Calculated properties

* rutile TiO2 with 1 Y for Ti and 1 interstitial H in 16 formula units, lowest arrangement found, stress-free, space group P1: r²SCAN+rVV10 (remark: not checked against measurements; the rutile cell can't hold a distortion that may lower it) effective number of neighbours coordinating yttrium 6, largest deviation of Y from its ideal lattice site 0.08 angstrom, largest deviation of O from its ideal lattice site 0.32 angstrom, average bond length at the H sites 0.980 angstrom, d_min of H bonds 0.980 angstrom, effective number of neighbours coordinating hydrogen 1
* P42/nmc tetragonal Hf0.5Zr0.5O2, Y on 6.25% of cation sites, compensating O vacancies on 1.56% of O sites, clamped to the polar phase's (111) plane at -2% biaxial strain, in its own lowest orientation, one quasi-random Hf15Zr15Y2O63 cell: r²SCAN+rVV10 (remark: the tetragonal cell is distorted, and is tetragonal only on average) effective number of nearest neighbors of Y 7.6, d_mean(Y), bond length 2.310 angstrom, effective number of nearest neighbors of Hf 6.6, d_mean(Hf), bond length 2.126 angstrom, effective number of nearest neighbors of Zr 6.7, d_mean(Zr), bond length 2.153 angstrom
* P42/nmc tetragonal ZrO2, Y on 6.25% of cation sites, compensating O vacancies on 1.56% of O sites, clamped to the polar phase's (001) plane at -1% biaxial strain, in its own lowest orientation, one quasi-random Zr30Y2O63 cell: r²SCAN+rVV10 effective number of nearest neighbors of Y 7.6, d_mean(Y), bond length 2.309 angstrom, effective number of nearest neighbors of Zr 6.7, d_mean(Zr), bond length 2.151 angstrom, effective number of nearest neighbors of O 3.4, d_mean(O), bond length 2.159 angstrom
* Y-substituted polar orthorhombic Hf0.5Zr0.5O2 with Y on 12.5% of cation sites and 3.12% of the O sites vacant to compensate it, (111) film at 0% biaxial strain, one quasi-random Hf14Zr14Y4O62 cell: r²SCAN+rVV10 effective number of nearest neighbors of Y 6.8, d_mean(Y), bond length 2.288 angstrom, effective number of nearest neighbors of Hf 6.5, d_mean(Hf), bond length 2.122 angstrom, effective number of nearest neighbors of Zr 6.6, d_mean(Zr), bond length 2.144 angstrom
* monoclinic (P21/c) HfO2 with Y on 6.25% of the cation sites and compensating vacancies on 1.56% of the O sites, clamped to the polar phase's (111) plane at +2% biaxial strain, in its own lowest orientation, one quasi-random Hf30Y2O63 cell: r²SCAN+rVV10 effective number of nearest neighbors of Y 6.2, d_mean(Y), bond length 2.238 angstrom, effective number of nearest neighbors of Hf 6.6, d_mean(Hf), bond length 2.122 angstrom, effective number of nearest neighbors of O 3.4, d_mean(O), bond length 2.125 angstrom
* Y,Ta-codoped polar orthorhombic Hf0.5Zr0.5O2 (Pca2₁) with 3.12% Y and 3.12% Ta on the cation sites, stress-free, one quasi-random Hf15Zr15YTaO64 cell: r²SCAN+rVV10 effective number of nearest neighbors of Y 6.8, d_mean(Y), bond length 2.258 angstrom, effective number of nearest neighbors of Hf 6.8, d_mean(Hf), bond length 2.133 angstrom, effective number of nearest neighbors of Zr 6.7, d_mean(Zr), bond length 2.144 angstrom
* anatase cell of 16 TiO2 units with 1 Y and 1 Ta occupying Ti positions, lowest arrangement found, stress-free, space group P1: r²SCAN+rVV10 (remark: not checked against measurements) effective number of neighbours coordinating yttrium 5.8, largest deviation of Y from its ideal lattice site 0.01 angstrom, average bond length at the Ta sites 1.975 angstrom, d_min of Ta bonds 1.947 angstrom, effective number of neighbours coordinating tantalum 5.9, largest deviation of Ta from its ideal lattice site 0.02 angstrom
* tetragonal P42/nmc Hf0.5Zr0.5O2 with Y and Ta substituting 6.25% and 6.25% of the cations, respectively, clamped to the polar phase's (001) plane at 0% biaxial strain, in its own lowest orientation, one quasi-random Hf14Zr14Y2Ta2O64 cell: r²SCAN+rVV10 effective number of nearest neighbors of Y 7.6, d_mean(Y), bond length 2.306 angstrom, effective number of nearest neighbors of Hf 6.3, d_mean(Hf), bond length 2.125 angstrom, effective number of nearest neighbors of Zr 6.6, d_mean(Zr), bond length 2.149 angstrom